Calculated properties

HSE predicts that ordered Hf2Fe2IrRhAl0.5In1.5 (space group Fmm2, No. 42) has an energy relative to the composition-weighted average of Hf2Fe2IrRhAl2 and Hf2Fe2IrRhIn2 in their P-4m2 forms of 2.374 meV/atom.